We ran r2SCAN on rhombohedral Rb2CrTe3O12 (R-3m, No. 166) and found that its electron density of states mass is 2.1 m_e, its effective density of conduction states at 300 K is 7.9e+19 per cm³, its distance to the next conduction band of its spin is 1.35 eV, its hole mass is 4.8 m_e, its hole density of states mass is 4.7 m_e and its effective density of valence states at 300 K is 2.5e+20 per cm³.
When trigonal Rb3Nb3O6(BO3)2 (P31m, No. 157) is calculated with r2SCAN, the electron density of states mass is 0.85 m_e, the effective density of conduction states at 300 K is 2e+19 per cm³, the distance to the next conduction band is 0.28 eV, the hole mass is 7.2 m_e, the hole density of states mass is 13 m_e and the effective density of valence states at 300 K is 1.2e+21 per cm³.
When CsAgLaCl5 (C2/c) is calculated with r²SCAN+rVV10, the electron density of states mass is 5.1 m_e, the effective density of conduction states at 300 K is 2.9e+20 per cm³, the distance to the next conduction band is 0.00 eV, the hole mass is 4.6 m_e, the hole density of states mass is 3.5 m_e and the effective density of valence states at 300 K is 1.6e+20 per cm³.
When monoclinic Ba2ZnO3 (C2/c, No. 15) is calculated with r2SCAN, the electron density of states mass is 0.39 m_e, the effective density of conduction states at 300 K is 6e+18 per cm³, the distance to the next conduction band is 0.48 eV, the hole mass is 3.3 m_e, the hole density of states mass is 6.9 m_e and the effective density of valence states at 300 K is 4.5e+20 per cm³.
We ran r²SCAN+U on triclinic Zn3Fe9(PO4)8 (P-1, No. 2) and found that its electron density of states mass is 0.52 m_e, its effective density of conduction states at 300 K is 9.4e+18 per cm³, its distance to the next conduction band of its spin is 0.10 eV, its distance to the conduction bottom of the other spin is 0.02 eV, its hole density of states mass is 25 m_e and its effective density of valence states at 300 K is 3.2e+21 per cm³.
When monoclinic Rb2HfCl4F2 (C2/m, No. 12) is calculated with r²SCAN+rVV10, the electron density of states mass is 3.7 m_e, the effective density of conduction states at 300 K is 1.8e+20 per cm³, the distance to the next conduction band is 1.00 eV, the hole mass is 3.2 m_e, the hole density of states mass is 4.6 m_e and the effective density of valence states at 300 K is 2.5e+20 per cm³.
We ran r²SCAN+rVV10 on trigonal CaMgCdCl6 (P-31c, No. 163) and found that its electron density of states mass is 0.54 m_e, its effective density of conduction states at 300 K is 9.9e+18 per cm³, its distance to the next conduction band is 0.43 eV, its hole mass is 6.8 m_e, its hole density of states mass is 11 m_e and its effective density of valence states at 300 K is 9.1e+20 per cm³.
We ran r²SCAN+rVV10 on monoclinic CsAlS3 (Cc, No. 9) and found that its electron density of states mass is 4.3 m_e, its effective density of conduction states at 300 K is 2.2e+20 per cm³, its distance to the next conduction band is 0.02 eV, its hole mass is 2.1 m_e, its hole density of states mass is 2.0 m_e and its effective density of valence states at 300 K is 7.3e+19 per cm³.